DFT results

[DFT (r2SCAN)] LaMnNP in P4/nmm, tetragonal, ε_biax = +3% in the (001) plane, all other strains zero (remark: doubtful): orbital moment of the most magnetic element = 0.010 μB, energy relative to the unstrained cell = 29.47 meV/atom, mean in-plane stress, positive in tension = 9.697 GPa
[rVV10] FePd2Zn in I4/mmm, spins parallel: net magnetic moment = 0.87 μB per atom
[r²SCAN50] AgInGeSe4 in I-4, tetragonal: theoretical band gap = 4.26 eV [experimental value: AgInGeSe4 (tetragonal): band gap 1.58 eV]
[DFT-PBEsol] chalcopyrite zinc tin phosphide in I-42d, tetragonal, +1% (110) biaxial strain: volume = 22.6 Å³ per atom
[WC] HfRu3C in Pm-3m: volume = 13.3 Å³ per atom
[DFT (r2SCAN)] Y8CoAg2 in C2/m, monoclinic, ε_[001] = -0.75%, uniaxial: volume = 26.8 Å³ per atom
[hybrid DFT (HSE06)] Ni3Co2 in Cmmm: formation energy = -0.07 eV per atom
[DFT (LDA)] KNbS3 in Pm-3m, cubic: density of states within about 0.2 eV of the Fermi level = 0.411 states/eV per atom
[OFR2] Sc5Ag4Cd in P4/mmm, tetragonal (remark: doubtful: the average over energy may be far from the value at the Fermi level itself, and can even change the other way): density of states within about 0.2 eV of the Fermi level = 0.792 states/eV per atom
[GW (G0W0 from HSE06)] SiH4 in C2/c, at 2 GPa: theoretical band gap = 8.23 eV
[DFT-PBEsol] MnFe in Cmmm, orthorhombic (remark: doubtful): density of states within about 0.2 eV of the Fermi level = 0.976 states/eV per atom, largest spin moment on one atom = 1.423 μB
[MACE-MPA-0 (machine-learned potential)] Sn3Se4 in C2/m: volume = 29.3 Å³ per atom
[OFR2] Cr3Pd7 in C2/m, monoclinic, ferromagnetic: density of states within about 0.4 eV of the Fermi level = 1.114 states/eV per atom, spin polarisation near the Fermi level = 59.25 %, largest spin moment on one atom = 3.309 μB
[SevenNet-0 (machine-learned potential)] YSO in C2/m, Cm order with 54% unlike pairs: volume = 17.7 Å³ per atom
[DFT (r2SCAN)] TiNb6In in Amm2, orthorhombic, at p = 3 GPa: lattice constant a = 3.353 Å, lattice constant b = 9.242 Å, lattice constant c = 9.260 Å, density = 8.335 g/cm³, mean distance to the nearest neighbour = 2.803 Å, shortest distance from Ti to its first shell of neighbours = 2.750 Å
[PET-MAD-S 1.6 (machine-learned potential)] LaPtGa2 in Cmcm, orthorhombic: bulk modulus = 76 GPa
[PET-OMat-S (machine-learned potential)] TaCo2Al in Fm-3m, cubic, -0.5% (001) biaxial strain: energy relative to the unstrained cell = 0.607 meV/atom, mean in-plane stress, positive in tension = -1.390 GPa
[r²SCAN+D3(BJ)] LaF2I in R-3m, rhombohedral, +1.5% (0001) biaxial strain: energy relative to the unstrained cell = 4.453 meV/atom, mean in-plane stress, positive in tension = 2.328 GPa
[vdW-DF-C09] ordered Sc0.2Al0.4Ga0.4N in Imm2, orthorhombic: volume = 11.7 Å³ per atom
[r²SCAN+D3(BJ)] C2H14F4O5SZr in P-1, triclinic (remark: doubtful): hole mass (harmonic mean over directions) = 7.758 m_e
[DFT (r2SCAN)] BaPbMo2O8 in I-4, tetragonal: volume = 15.8 Å³ per atom
[DFT (r2SCAN)] Sr2Ag2SeTeF2 in Cmm2, orthorhombic: formation energy = -2.21 eV per atom
[PBEsol+DMFT] Hf2NbSe2Te4 in P3m1, trigonal, +3% (0001) biaxial strain: theoretical band gap = 0.00 eV
[DFT-PBEsol] RuFe2ZnC in P4/mmm, +3.6% uniaxial strain along [001]: density of states within about 0.2 eV of the Fermi level = 0.698 states/eV per atom, spin polarisation near the Fermi level = -45.67 %, largest spin moment on one atom = 1.880 μB, magnetocrystalline anisotropy (positive for an easy axis) = 0.281 meV/atom, magnetocrystalline anisotropy per volume (positive for an easy axis) = 3.912 MJ/m³, orbital moment of the most magnetic element = 0.060 μB